First-principles data

We ran DFT (r2SCAN) on Mg4SiS6 (Cc) and found that its C11 is 70.5 GPa, its C12 is 31.7 GPa, its C13 is 23.5 GPa, its C22 is 57.9 GPa, its C23 is 28.3 GPa and its C33 is 74.1 GPa.
When LaNi2SbAs (P4/nmm) is calculated with DFT (r2SCAN), the DOS(EF) is 0.36 per eV per atom.